Computed values

formula	space group	system	theory	remark	charge-state transition level (+/2+) referenced to the VBM [eV]	charge-state transition level (+/2+) under the CBM [eV]	charge-state transition level (0/+) referenced to the VBM [eV]	charge-state transition level (0/+) under the CBM [eV]
RbYO2	No. 166	V(O) center	HSE	further charges may be stable	2.68	2.48	4.16	1.01